Calculated properties

crystal & symmetry & case & theory & remark & result \\
\hline
Pt3 S7 Se1 Sn1 & P1, #1 & N_S defect (site 2 of 7), 1/28 substitution & r2SCAN+D3(BJ) & - & total magnetization of the cell 1 μB; largest on-site spin moment 0.718 μB \\
Co1 Ni2 Pt3 & C2/m, #12 & neutral Co_Ni defect (site 2 of 3), 36 atoms/cell & r2SCAN meta-GGA & - & total magnetization of the cell 31.84 μB; largest on-site spin moment 2.224 μB \\
Li2 Mn1 O6 Te1 & C2, #5 & neutral Li_i defect, 30 atoms/cell & mBEEF & - & total magnetization of the cell 8 μB; largest on-site spin moment 2.627 μB \\
In3Ga4P4As3 & R3m & neutral Ga vacancy (next to 4 As), 42-atom cell & OFR2 & doubtful: the moment doesn't fit the electron count, so bands are partly filled on this k-mesh & total magnetization of the cell 0.556 μB; largest on-site spin moment 0.063 μB \\
Ge1 Mn1 N2 & Pna21, #33 & Sb_Ge defect, 1/8 substitution & SOGGA11 & - & total magnetization of the cell 0.967 μB; largest on-site spin moment 4.078 μB \\
ilmenite-type ZnSnO3 & R-3, #148 & Co_Zn defect, Co doping level: 25% & TASK & - & total magnetization of the cell 3.001 μB; largest on-site spin moment 2.743 μB \\
Ba1 La2 O5 Pd1 & P4/mbm, #127 & In_Pd defect, 1/4 substitution & r2SCAN+rVV10 & - & total magnetization of the cell 1 μB; largest on-site spin moment 0.671 μB \\
Al4 C1 O4 & Cmc21, #36 & Pb_Al defect (site 3 of 3), Pb doping level: 3.12% & r2SCAN meta-GGA & doubtful: the cell isn't fully relaxed & total magnetization of the cell 1 μB; largest on-site spin moment 0.314 μB \\
Ni7Si & Fm-3m & neutral C interstitial, 32-atom cell & r2SCAN-L & doubtful & total magnetization of the cell 8.94 μB \\
Se1 Te1 Zn2 & P3m1, #156 & neutral V_Zn defect (site 4 of 8), 48 atoms/cell & GGA-PBEsol & doubtful: the moment doesn't fit the electron count, so bands are partly filled on this k-mesh & total magnetization of the cell 0.815 μB; largest on-site spin moment 0.103 μB \\
Cr1 Cs1 Te2 & R3m, #160 & neutral Cr_Te defect (site 1 of 2), 28 atoms/cell & r2SCAN meta-GGA & - & total magnetization of the cell 29 μB; largest on-site spin moment 4.136 μB \\
alpha-Ge3N4 & - & Li_Ge defect (site 1 of 2), 1/12 substitution & GAM & - & total magnetization of the cell 3 μB; largest on-site spin moment 0.552 μB \\
In2 O6 Ti1 Zn1 & R3, #146 & N_O defect (3-fold site), 1/24 substitution & GGA-PBEsol & - & total magnetization of the cell 1 μB; largest on-site spin moment 0.527 μB \\
GaAl4P2As3 & R3m & neutral As vacancy (site 3 of 3), 70-atom cell & GGA-PBEsol & doubtful & total magnetization of the cell 0.500 μB; largest on-site spin moment 0.040 μB \\
F2 Mn1 O8 P2 V1 & P-1, #2 & neutral Mn_P defect, 28 atoms/cell & r2SCAN+rVV10 & - & total magnetization of the cell 10 μB; largest on-site spin moment 3.420 μB \\
geikielite (MgTiO3) & - & Bi_Mg defect, 1/8 substitution & r2SCAN meta-GGA & - & total magnetization of the cell 1 μB; largest on-site spin moment 0.409 μB \\
3R-CuInO2 & - & Zn_In defect, 1/7 substitution & GGA-PBEsol & - & total magnetization of the cell 1 μB; largest on-site spin moment 0.115 μB \\
rutile MgF2 & P42/mnm, #136 & Ag_Mg defect, 1/8 substitution & TASK & - & total magnetization of the cell 0.998 μB; largest on-site spin moment 0.659 μB \\
Ag1 Cl6 Co1 Rb2 & Fm-3m, #225 & O_Cl defect, 1/24 substitution & GGA-PBEsol & - & total magnetization of the cell 3 μB; largest on-site spin moment 1.831 μB \\
Bi4 O11 V2 & P-1, #2 & neutral Vac_O defect (site 5 of 6), 34 atoms/cell & r2SCAN meta-GGA & - & total magnetization of the cell 2 μB; largest on-site spin moment 1.376 μB \\
Ba1 Sr1 Te2 & R3m, #160 & neutral V_Sr defect, 28 atoms/cell & GGA-PBEsol & doubtful & total magnetization of the cell 0.216 μB; largest on-site spin moment 0.030 μB \\
Ag1 Au1 Ba4 O6 & Cmcm, #63 & Cl_O defect (site 3 of 3), 1/12 substitution & r2SCAN meta-GGA & - & total magnetization of the cell 1 μB; largest on-site spin moment 0.203 μB \\
Al2 Nb1 O8 Ta1 & Cm, #8 & Zn_Al defect (site 1 of 2), 1/8 substitution & r2SCAN meta-GGA & - & total magnetization of the cell 1 μB; largest on-site spin moment 0.319 μB \\
Al3 N1 P2 & P63mc, #186 & neutral V_Al defect (next to 4 P), 48 atoms/cell & r2SCAN meta-GGA & doubtful & total magnetization of the cell 0.113 μB; largest on-site spin moment 0.022 μB \\